| formula | symmetry | system | method | remark | result |
|---|---|---|---|---|---|
| D022 NbPd₃ | - | zinc incorporated on the palladium sublattice (site 2 of 2), 1 in every 27 substituted | hybrid DFT (HSE06) | - | density of states within about 0.4 eV of the Fermi level 0.385 states/eV per atom |
| NaICl₂ | P6₃/mmc | - | LAK | - | computed smallest direct gap 1.867 eV |
| chalcopyrite CGSe | - | niobium incorporated on the gallium sublattice, 1 in every 10 substituted | DFT (r2SCAN) | - | lattice constant a 5.613 Å; lattice constant c 11.17 Å; mean distance from the doped site to its 4 nearest neighbours 2.532 Å; change in volume per atom 0.836 % |
| calcium metastannate (CaSnO₃) | R3̄ | titanium incorporated on the tin sublattice, 1 in every 8 substituted | MACE-MPA-0 (machine-learned potential) | - | substitution energy -3.89 eV |
| Ba2SrHf2O7 | I4/mmm | La substituting for Ba, 1 in 4 | DFT (r2SCAN) | - | lattice constant a 4.131 Å; lattice constant c 21.48 Å; mean distance from the doped site to its 9 nearest neighbours 2.813 Å; change in volume per atom -1.640 % |
| W₂NiB₂(010) surface | Immm | 4.5-Å-thick slab | DFT (r2SCAN) | doubtful | work function 4.98 eV |
| α-tungstia | P4/ncc | - | DFT (PBEsol) | - | mean distance to the nearest neighbour 1.837 Å; shortest distance between two atoms 1.772 Å |
| CaPd₂Sn | Pna2₁ | - | MACE-MPA-0 (machine-learned potential) | - | volume 21.6 Å³/atom |
| Ga3As2Sb | Cmc21 | (110) surface, 12.1 Å film | hybrid DFT (HSE06) | - | computed band gap 1.55 eV |
| chalcopyrite copper gallium ditelluride | - | arsenic incorporated on the gallium sublattice, 10% As substitution | hybrid DFT (HSE06) | - | lattice constant a 6.079 Å; lattice constant c 12.08 Å; mean distance from the doped site to its 4 nearest neighbours 2.791 Å; change in volume per atom 0.958 % |
| Ca₆AuZn₅ | Cmmm | - | DFT (PBEsol) | - | density of states within about 0.4 eV of the Fermi level 0.652 states/eV per atom; shear modulus (Hill average) 23.22 GPa; Young's modulus (Hill average) 58.46 GPa; Poisson's ratio (Hill average) 0.259; longitudinal speed of sound in a polycrystal 3.970 km/s; transverse speed of sound in a polycrystal 2.265 km/s |
| Mn₂Pt₆Ni | Fmmm | - | optB88-vdW | not the ground state | density of states within about 0.4 eV of the Fermi level 0.949 states/eV per atom; spin polarisation near the Fermi level 34.54 %; largest spin moment on one atom 3.446 μB |
| Si₃Ge₂Sn | I4̄m2 | - | MACE-MPA-0 (machine-learned potential) | - | volume 23.4 Å³/atom |
| ZrTi₂Sn₂Se₁₀ | C2/m | sheet, 2 layers thick | r2SCAN+D3(BJ) | - | ionization energy 5.88 eV |
| V5MnRu6 | Cmmm | (010) surface, 18.9 Å film | DFT (PBEsol) | not the ground state | work function 4.88 eV |
| L12 VIr₃ | - | iron incorporated on the iridium sublattice, 4.17% Fe substitution | DFT (PBEsol) | - | density of states within about 0.4 eV of the Fermi level 0.679 states/eV per atom |
| ordered Sn₀.₅GeSi₁.₅N₄ | Cc | - | DFT (PBEsol) | - | computed band gap 2.71 eV |
| TlBr2I | P63/mmc | S substituting for I, 1 in 8 | DFT (LDA) | - | net spin moment of the cell 1 μB; largest spin moment on one atom 0.484 μB |
| Zr₆PdSn₂ | P31m | neutral tin self-interstitial, 27-atom simulation cell | r2SCAN-L | - | density of states within about 0.4 eV of the Fermi level 0.820 states/eV per atom |
| Rb₃TaS₂Se₂ | Fmm2 | - | DD-r2SCANH | - | computed band gap 4.29 eV |
| LiBa4Ta3O12 | Im-3m | neutral Ta vacancy, 40-atom cell, from the pure elements | PET-OMat-S (machine-learned potential) | - | formation energy 15.64 eV |
| GeSiC₃ | R3̄m | phosphorus incorporated on the silicon sublattice, 1 in every 8 substituted | DFT (r2SCAN) | - | lattice constant a 3.054 Å; lattice constant c 38.07 Å; mean distance from the doped site to its 3 nearest neighbours 1.839 Å; change in volume per atom -0.626 % |
| Pb₆SSe₃Te₂ | C2/m | chlorine incorporated on the selenium sublattice (site 2 of 2), 11.1% Cl substitution | DFT (r2SCAN) | - | computed widest gap near the Fermi level 0.848 eV; computed gap between filled and empty levels 0.000 eV |
| RuRhNiAl3 | P4mm | - | N12 | - | density of states within about 0.4 eV of the Fermi level 0.332 states/eV per atom; shear modulus (Hill average) 115.1 GPa; Young's modulus (Hill average) 290.4 GPa; elastic constant C11 333.3 GPa; elastic constant C12 141.6 GPa; elastic constant C13 134.2 GPa |
| Cu₂Zn₃(100) surface | Fdd2 | 8.7-Å-thick slab | vdW-DF-cx | - | density of states within about 0.2 eV of the Fermi level 0.315 states/eV per atom |
| PtPd₅As | P4/mmm | aluminum incorporated on the arsenic sublattice, 1 in every 4 substituted | DFT (r2SCAN) | - | density of states within about 0.4 eV of the Fermi level 0.768 states/eV per atom |
| KGdS₂ | R3̄m | nitrogen incorporated on the sulfur sublattice, 12.5% N substitution | DFT (PBEsol) | - | lattice constant a 3.973 Å; lattice constant c 21.75 Å; mean distance from the doped site to its 3 nearest neighbours 2.269 Å; change in volume per atom -3.144 % |
| La₂RhNi₈Al | Cmmm | - | r2SCAN+rVV10 | - | density of states within about 0.4 eV of the Fermi level 0.921 states/eV per atom |
| wolframite InTaO4 | P2/c | Pt substituting for Ta, 1 in 4 | r2SCAN+rVV10 | - | computed widest gap near the Fermi level 2.112 eV; computed gap between filled and empty levels 0.278 eV |
| ordered ZnS₀.₁₂₅Se₀.₈₇₅ | P3m1 | neutral selenium vacancy (site 7 of 7), 48-atom simulation cell | hybrid DFT (HSE06) | - | computed widest gap near the Fermi level 2.446 eV; computed gap between filled and empty levels 2.446 eV |
| Pt₄Ni(110) surface | I4/m | 4.3-Å-thick slab | DFT (PBEsol) | - | work function 5.72 eV |
| ordered Ta₀.₃₇₅Nb₀.₆₂₅P | Cm | - | r2SCAN+SOC | - | density of states within about 0.4 eV of the Fermi level 0.193 states/eV per atom |